DFT results

We ran r2SCAN on an In atom (bonded to 5 O; to 6 O without the defect; 2.51 Å from the defect) at an O vacancy holding one H (charge +1; as H on metal; the missing O was bonded to 3 In and 2 Zn; nearest metals Zn at 1.9 Å, In at 2.1 Å, In at 2.5 Å, In at 2.7 Å and Zn at 2.7 Å) in amorphous In-Zn-O with In:Zn = 1:2 (remark: not checked against measurements; a learned potential made the glass; without the cell's charged background, about 0.2 eV higher per unit of positive charge; with the core hole its sign may differ) and found that its In 1s binding energy shift without final-state effects, relative to the In average in the defect-free film is 0.41 eV and its initial-state contribution to the In 1s binding energy shift, referenced to the same atom with no defect present is 0.50 eV.

We ran r2SCAN on an In atom (bonded to 5 O; 3.20 Å from the defect) at an O vacancy (charge +2; the missing O was bonded to 2 In, 1 Ga and 1 Zn; nearest metals In at 2.5 Å, Zn at 2.5 Å, In at 2.6 Å, Ga at 3.1 Å and Ga at 3.1 Å) in amorphous multicomponent oxide with In, Ga and Zn cations in a mole ratio of 3:2:1 (remark: not checked against measurements; a learned potential made the glass; without the cell's charged background, about 0.2 eV higher per unit of positive charge; with the core hole its sign may differ) and found that its In 1s binding energy shift without final-state effects, relative to the In average in the defect-free film is -0.10 eV and its initial-state contribution to the In 1s binding energy shift, referenced to the same atom with no defect present is -0.24 eV.

We ran r2SCAN on an In atom (with a share of the trapped electrons; neighbours O at 2.11, 2.14, 2.20 and 2.38 Å; nearest metal Ga at 2.75 Å; 5.27 Å from the defect) at interstitial H (charge -1; as a hydroxyl; nearest metals Zn at 2.4 Å, Zn at 2.4 Å, Zn at 2.4 Å, Ga at 2.6 Å and In at 2.7 Å) in amorphous In-Ga-Zn oxide (In:Ga:Zn = 5:1:6) (remark: not checked against measurements; a learned potential made the glass; it may ionize in a larger cell; metals trap two of the electrons, and in HSE06 such forms are almost never as stable as charge +1; includes a lasting rearrangement of the glass; without the cell's charged background, about 0.2 eV higher per unit of positive charge; with the core hole its sign may differ) and found that its In 1s binding energy shift without final-state effects, relative to the In average in the defect-free film is 0.15 eV and its initial-state contribution to the In 1s binding energy shift, referenced to the same atom with no defect present is 0.04 eV.

When an In atom (bonded to 6 O; to 5 O without the defect; 3.62 Å from the defect) at an O vacancy holding two H (charge +2; as one H on metal and a hydroxyl; the missing O was bonded to 3 In and 1 Zn; nearest metals Zn at 1.7 Å, In at 2.0 Å, In at 2.6 Å, In at 3.0 Å and In at 3.6 Å) in amorphous In-Zn oxide (In:Zn = 1:3) is calculated with r2SCAN (remark: not checked against measurements; a learned potential made the glass; without the cell's charged background, about 0.2 eV higher per unit of positive charge; with the core hole its sign may differ), the In 1s binding energy shift without final-state effects, relative to the In average in the defect-free film is -0.10 eV and the initial-state contribution to the In 1s binding energy shift, referenced to the same atom with no defect present is 0.00 eV.

We ran r2SCAN on an In atom (bonded to 6 O; to 5 O without the defect; 3.64 Å from the defect) at interstitial H (charge -1; as H on metal; nearest metals Zn at 1.7 Å, Zn at 1.9 Å, Zn at 2.5 Å, Zn at 2.8 Å and Zn at 3.1 Å) in amorphous multicomponent oxide with In, Ga and Zn cations in a mole ratio of 2:1:3 (remark: not checked against measurements; a learned potential made the glass; usually not the lowest form at this charge; includes a lasting rearrangement of the glass; without the cell's charged background, about 0.2 eV higher per unit of positive charge; with the core hole its sign may differ) and found that its In 1s binding energy shift without final-state effects, relative to the In average in the defect-free film is -0.21 eV and its initial-state contribution to the In 1s binding energy shift, referenced to the same atom with no defect present is -0.11 eV.

We ran r2SCAN on an In atom (bonded to 5 O; 3.46 Å from the defect) at interstitial H (charge -1; as a hydroxyl; nearest metals In at 2.4 Å, In at 2.7 Å, In at 2.8 Å, In at 2.8 Å and Zn at 3.2 Å) in amorphous In-Zn-O with In:Zn = 5:1 (remark: not checked against measurements; a learned potential made the glass; it may ionize in a larger cell; metals trap two of the electrons, and in HSE06 such forms are almost never as stable as charge +1; includes a lasting rearrangement of the glass; without the cell's charged background, about 0.2 eV higher per unit of positive charge; with the core hole its sign may differ) and found that its In 1s binding energy shift without final-state effects, relative to the In average in the defect-free film is 0.61 eV and its initial-state contribution to the In 1s binding energy shift, referenced to the same atom with no defect present is 0.47 eV.

When an In atom (bonded to 6 O; 3.28 Å from the defect) at interstitial H (charge -1; as a hydroxyl; nearest metals Ga at 2.4 Å, Ga at 2.5 Å, Ga at 2.7 Å, Ga at 2.8 Å and In at 3.2 Å) in amorphous In-Ga-O with In:Ga = 1:2 is calculated with r2SCAN (remark: not checked against measurements; a learned potential made the glass; it may ionize in a larger cell; metals trap two of the electrons, and in HSE06 such forms are almost never as stable as charge +1; without the cell's charged background, about 0.2 eV higher per unit of positive charge; with the core hole its sign may differ), the In 1s binding energy shift without final-state effects, relative to the In average in the defect-free film is 0.28 eV and the initial-state contribution to the In 1s binding energy shift, referenced to the same atom with no defect present is 0.06 eV.

We ran r2SCAN on an In atom (bonded to 5 O and 1 H; to 6 O without the defect; 1.95 Å from the defect) at an O vacancy holding two H (charge 0; as two H on metals; the missing O was bonded to 3 In and 1 Ga; nearest metals Ga at 2.1 Å, In at 2.2 Å, In at 2.2 Å, In at 2.3 Å and In at 3.6 Å) in amorphous In-Ga-O with In:Ga = 3:1 (remark: not checked against measurements; a learned potential made the glass; with the core hole its sign may differ) and found that its In 1s binding energy shift without final-state effects, relative to the In average in the defect-free film is -0.10 eV and its initial-state contribution to the In 1s binding energy shift, referenced to the same atom with no defect present is -0.06 eV.

When an In atom (with a share of the trapped electrons; neighbours O at 2.08, 2.10, 2.17 and 2.27 Å; nearest metal In at 2.77 Å; 3.09 Å from the defect) at interstitial H (charge -1; as a hydroxyl; nearest metals Zn at 2.4 Å, Zn at 2.5 Å, In at 2.7 Å, In at 2.8 Å and In at 3.0 Å) in amorphous In-Zn-O with In:Zn = 2:1 is calculated with r2SCAN (remark: not checked against measurements; a learned potential made the glass; metals trap two of the electrons, and in HSE06 such forms are almost never as stable as charge +1; includes a lasting rearrangement of the glass; without the cell's charged background, about 0.2 eV higher per unit of positive charge; with the core hole its sign may differ), the In 1s binding energy shift without final-state effects, relative to the In average in the defect-free film is 0.09 eV and the initial-state contribution to the In 1s binding energy shift, referenced to the same atom with no defect present is 0.66 eV.

When an In atom (with a share of the trapped electrons; neighbours O at 2.16, 2.19 and 2.21 Å; nearest metal Zn at 2.59 Å; 1.94 Å from the defect) at an O vacancy with one H 3.5 Å away (charge -1; as H on metal; the missing O was bonded to 1 In, 1 Ga and 1 Zn; the metals nearest to the vacant site are Zn at 1.7 Å, In at 1.9 Å, In at 2.4 Å, Zn at 3.3 Å and In at 3.4 Å) in amorphous multicomponent oxide with In, Ga and Zn cations in a mole ratio of 2:1:2 is calculated with r2SCAN (remark: not checked against measurements; a learned potential made the glass; it may ionize in a larger cell; metals trap two of the electrons, and in HSE06 such forms are almost never as stable as charge +1; without the cell's charged background, about 0.2 eV higher per unit of positive charge; with the core hole its sign may differ), the In 1s binding energy shift without final-state effects, relative to the In average in the defect-free film is 0.15 eV and the initial-state contribution to the In 1s binding energy shift, referenced to the same atom with no defect present is -0.35 eV.

We ran r2SCAN on an In atom (bonded to 4 O and 1 H; to 5 O without the defect; 1.93 Å from the defect) at an O vacancy holding two H (charge +2; as one H on metal and a hydroxyl; the missing O was bonded to 1 In and 2 Ga; nearest metals Ga at 1.9 Å, In at 1.9 Å, Ga at 3.1 Å, Ga at 3.2 Å and Ga at 3.6 Å) in amorphous multicomponent oxide with In, Ga and Zn cations in a mole ratio of 2:3:1 (remark: not checked against measurements; a learned potential made the glass; includes a lasting rearrangement of the glass; without the cell's charged background, about 0.2 eV higher per unit of positive charge; with the core hole its sign may differ) and found that its In 1s binding energy shift without final-state effects, relative to the In average in the defect-free film is 0.53 eV and its initial-state contribution to the In 1s binding energy shift, referenced to the same atom with no defect present is 0.61 eV.

When an In atom (bonded to 5 O; to 6 O without the defect; 2.77 Å from the defect) at an O vacancy (charge +2; the missing O was bonded to 1 In, 1 Ga and 1 Zn; nearest metals Ga at 2.0 Å, Zn at 2.3 Å, In at 2.8 Å, Ga at 3.1 Å and Zn at 3.1 Å) in amorphous multicomponent oxide with In, Ga and Zn cations in a mole ratio of 1:4:1 is calculated with r2SCAN (remark: not checked against measurements; a learned potential made the glass; includes a lasting rearrangement of the glass; without the cell's charged background, about 0.2 eV higher per unit of positive charge; with the core hole its sign may differ), the In 1s binding energy shift without final-state effects, relative to the In average in the defect-free film is 0.62 eV and the initial-state contribution to the In 1s binding energy shift, referenced to the same atom with no defect present is 0.33 eV.